First-principles data

crystal, space group, case, method, remark, result
cobalt disilicide, "Fm3̄m, No. 225", palladium in an interstitial position, r²SCAN, not checked against measurements; it pushes an atom of Co off its site, E_sol(Pd) vs. bulk Pd -0.10 eV
MoP, P-6m2, "Ir on Mo's site, rich limits set by the pure elements or spontaneous vacancies, ignoring other compounds", PBEsol on r2SCAN geometries, not checked against measurements, "Ir impurity formation energy in the Mo-rich limit, referenced to bulk Ir 1.79 eV; Ir impurity formation energy in the P-rich limit, referenced to bulk Ir 0.27 eV"
titanium trialuminide, "I4/mmm, No. 139", "cadmium on the aluminum site, lowest of the nonequivalent sites, elemental-reference or zero-vacancy-energy bounds for the rich limits, equilibrium with other compounds disregarded", r²SCAN, not checked against measurements, "Cd impurity formation energy in the Ti-rich limit, referenced to bulk Cd 0.61 eV; Cd impurity formation energy in the Al-rich limit, referenced to bulk Cd 1.19 eV"
titanium monoaluminide, "P4/mmm, No. 123", "Br bound to the Al vacancy, Br with 8 Ti and 4 Al neighbors, including Al vacancy formation, chemical potentials from gaseous Br₂ for Br and the pure element for Al", r²SCAN, "not checked against measurements; run without spin, though r2SCAN would give the crystal moments", E_sol (no ZPE) 2.30 eV; dissolution energy including zero-point vibrational energy 2.31 eV
titanium disilicide, "Cmcm, No. 63", molybdenum in an interstitial position, RPBE on r2SCAN geometries, not checked against measurements, E_sol(Mo) vs. bulk Mo 3.33 eV
Ir interstitial in a-ZrSiO₄, -, "q = +1, EF = Eg/2 above the VBM, average of the lowest-energy sites of all cells", PBEsol on r2SCAN geometries, not checked against measurements; a learned potential made the glass, solution energy with bulk iridium as the reference state 2.80 eV; solution energy relative to a free Ir atom -5.58 eV
molybdenum hemicarbide, "Pbcn, No. 60", "iron on the molybdenum site, element-rich limits at μi = μi(pure element) or where a vacancy formation energy reaches zero, other compounds neglected", PBEsol on r2SCAN geometries, not checked against measurements, "Fe impurity formation energy in the Mo-rich limit, referenced to bulk Fe 0.93 eV; Fe impurity formation energy in the C-rich limit, referenced to bulk Fe 0.62 eV"
columbium carbide, "Fm3̄m, No. 225", "boron in an interstitial position, most favorable position, B surrounded by 3 C and 1 Nb atoms, supplied by B₂H₆ decomposition with H₂ evolution", r2SCAN+rVV10 on rescaled r2SCAN geometries, "not checked against measurements; the defect's cell may have distorted, which slightly raises its energy", E_sol (no ZPE) 3.31 eV; solution energy including r2SCAN zero-point energy 3.00 eV
Rh interstitial in a-In₂O₃, -, "q = -1, EF = Eg/2 above the VBM, average of the lowest-energy sites of all cells", DD-PBE0 on r2SCAN geometries, not checked against measurements; a learned potential made the glass; charge or spin leaves the guest in some cells; an electronic state is unsure, solution energy relative to a free Rh atom -2.33 eV
vanadium disilicide, "P6₂22, No. 180", "F bound to the Si vacancy, 2 V and 4 Si around F, counting Si vacancy formation relative to pure Si, F supplied by HF with loss of H₂", r2SCAN+rVV10 on rescaled r2SCAN geometries, not checked against measurements, E_sol (no ZPE) 3.34 eV; solution energy including r2SCAN zero-point energy 3.27 eV
moly disilicide, "I4/mmm, No. 139", "scandium on the silicon site, element-rich limits at μi = μi(pure element) or where a vacancy formation energy reaches zero, other compounds neglected", RPBE on r2SCAN geometries, not checked against measurements; may not be converged with the cell's size, "Sc impurity formation energy in the Mo-rich limit, referenced to bulk Sc 0.46 eV; Sc impurity formation energy in the Si-rich limit, referenced to bulk Sc 1.15 eV"
trimolybdenum silicide, "Pm3̄n, No. 223", "B bound to the Mo vacancy, 2 Si and 6 Mo around B, counting Mo vacancy formation relative to pure Mo, B supplied by B₂H₆ with loss of H₂", r2SCAN+rVV10 on rescaled r2SCAN geometries, not checked against measurements, E_sol (no ZPE) 2.41 eV; solution energy including r2SCAN zero-point energy 2.04 eV
Ta₂O₅ in non-crystalline form, -, "one Ne atom, at the minimum-energy site of one simulation cell, centre 3.07 Å from the closest atom of the guest-free glass, closest contact Ne···O = 3.07 Å", r2SCAN on r2SCAN+rVV10 geometries, not checked against measurements; a learned potential made the glass, E(host + dissolved gas) − E(host) − E(free gas) -0.08 eV
titanium monosilicide, "Pnma, No. 62", rhenium in an interstitial position, optB86b-vdW on r2SCAN geometries, not checked against measurements; it pushes an atom of Si off its site, E_sol(Re) vs. bulk Re 4.94 eV
vanadium(III) nitride, "P6̄m2, No. 187", silver on the nitrogen site, RPBE on r2SCAN geometries, not checked against measurements, dissolution energy of Ag with bulk Ag and N₂ as reference states 11.00 eV
vanadium aluminium carbide, "P6₃/mmc, No. 194", chromium on the vanadium site, optB86b-vdW on r2SCAN geometries, not checked against measurements, "Cr impurity formation energy, referenced to bulk Cr and bulk V 0.73 eV"